Computed values

| Formula | Symmetry | Case | Theory | Result |
|---|---|---|---|---|
| Ti₂TaNbAl₁₀Hg₂ | P4mm, #99 | intermediate pair | HISS+SOC | density of electronic states g(E) within roughly 0.4 eV on either side of the Fermi level 0.376 states/eV per atom |
| Hf3Zr4N7 | R3 | S substituting for N (site 2 of 3), 1 in 14 | HSE06 | density of electronic states g(E) within roughly 0.4 eV on either side of the Fermi level 0.292 states/eV per atom |
| TiNbWAl | F-43m | neutral W-on-Ti antisite, 32-atom cell | PBEsol | density of electronic states g(E) within roughly 0.4 eV on either side of the Fermi level 0.798 states/eV per atom |
| iron indium oxide (FeIn₂O₄) | I4₁/amd, #141 | - | r2SCAN | density of electronic states g(E) within roughly 0.4 eV on either side of the Fermi level 0.417 states/eV per atom; spin polarisation in the vicinity of the Fermi level -93.48 %; largest atomic spin magnetic moment 3.689 μB |
| cobalt hafnium silicide (Co₂HfSi₂) | I4/mmm, #139 | As at the Co position (As_Co), 1 of 10 replaced | HISS | density of electronic states g(E) within roughly 0.4 eV on either side of the Fermi level 0.296 states/eV per atom |
| SrMg₉Y₂ intermetallic | R-3m, #166 | neutral missing Sr atom (v_Sr), periodic cell with 48 atoms | r²SCAN+SOC | density of electronic states g(E) within roughly 0.4 eV on either side of the Fermi level 0.773 states/eV per atom |
| Y₂PTe | R-3m, #166 | As at the P position (As_P), 25% As doping | LDA | density of electronic states g(E) within roughly 0.4 eV on either side of the Fermi level 0.339 states/eV per atom |
| Pt₂Al₃ intermetallic | P-3m1, #164 | Zn at the Pt position (Zn_Pt), 8.33% Zn doping | r²SCAN+SOC | density of electronic states g(E) within roughly 0.4 eV on either side of the Fermi level 0.174 states/eV per atom |
| Sr₃Pt₇Zn₂ intermetallic | C2/m, #12 | In at the Zn position (In_Zn), 1 of 6 replaced | BEEF-vdW | density of electronic states g(E) within roughly 0.4 eV on either side of the Fermi level 0.454 states/eV per atom |
| Fe₆CoPt intermetallic | P4/mmm, #123 | Mn at the Fe position (Mn_Fe) (site 3 of 3), 8.33% Mn doping | PBEsol | density of electronic states g(E) within roughly 0.4 eV on either side of the Fermi level 0.887 states/eV per atom; spin polarisation in the vicinity of the Fermi level -18.64 %; net spin magnetic moment per cell 35.9 μB; largest atomic spin magnetic moment 2.651 μB |
| calcium platinum germanide (Ca₂Pt₂Ge) | Fdd2, #43 | neutral antisite Ge on the Pt sublattice (Ge_Pt), periodic cell with 30 atoms | HSE06 | density of electronic states g(E) within roughly 0.4 eV on either side of the Fermi level 0.293 states/eV per atom |
| indium gallium sulfide (InGaS₂) | I4/mcm, #140 | Hg at the Ga position (Hg_Ga), 1 of 8 replaced | HISS | density of electronic states g(E) within roughly 0.4 eV on either side of the Fermi level 0.164 states/eV per atom |
| SrAg₂Al₅ intermetallic | Immm, #71 | - | AM05 | density of electronic states g(E) within roughly 0.4 eV on either side of the Fermi level 0.302 states/eV per atom |
| ScPt₂Ag intermetallic | I4/mmm, #139 | Zr at the Sc position (Zr_Sc), 1 of 8 replaced | HSE06 | density of electronic states g(E) within roughly 0.4 eV on either side of the Fermi level 0.274 states/eV per atom |
| discandium carbide | P-3m1, #164 | Ag at the Sc position (Ag_Sc), 1 of 18 replaced | HSE06 | density of electronic states g(E) within roughly 0.4 eV on either side of the Fermi level 0.445 states/eV per atom |
| YIrZn intermetallic | P31m, #157 | Cu at the Zn position (Cu_Zn), 1 of 9 replaced | HSE06 | density of electronic states g(E) within roughly 0.4 eV on either side of the Fermi level 0.338 states/eV per atom |
| W2TiMoS8 | P3m1 | neutral H interstitial, 48-atom cell | GFN1-xTB (tight binding) | density of electronic states g(E) within roughly 0.4 eV on either side of the Fermi level 0.267 states/eV per atom |
| Ti₄C₂SbP | P-6m2, #187 | Sn at the Sb position (Sn_Sb), 1 of 4 replaced | HSE06 | density of electronic states g(E) within roughly 0.4 eV on either side of the Fermi level 0.343 states/eV per atom |
| hafnium titanium telluride (HfTiTe₄) | P2/m, #10 | Y at the Hf position (Y_Hf), 1 of 4 replaced | rVV10 | density of electronic states g(E) within roughly 0.4 eV on either side of the Fermi level 0.395 states/eV per atom |
| VCr₂Co₃Rh₂ intermetallic | C2/m, #12 | - | SOGGA11 | density of electronic states g(E) within roughly 0.4 eV on either side of the Fermi level 1.258 states/eV per atom; spin polarisation in the vicinity of the Fermi level 5.75 %; largest atomic spin magnetic moment 0.238 μB |
| scandium nickel silicide (Sc₂Ni₂Si) | Immm, #71 | - | LDA | density of electronic states g(E) within roughly 0.4 eV on either side of the Fermi level 0.774 states/eV per atom |
| Sn₂Si₅C₄Ge₃ | P1, #1 | neutral missing Si atom (v_Si) (site 2 of 5), periodic cell with 28 atoms | MS0 | density of electronic states g(E) within roughly 0.4 eV on either side of the Fermi level 0.112 states/eV per atom |
| Rh₃CuAl₂ intermetallic | P4/mmm, #123 | - | HSE06 | density of electronic states g(E) within roughly 0.4 eV on either side of the Fermi level 0.333 states/eV per atom |
| La₂Ag₄AlCdIn₂ | P4mm, #99 | - | PBEsol | density of electronic states g(E) within roughly 0.4 eV on either side of the Fermi level 0.663 states/eV per atom |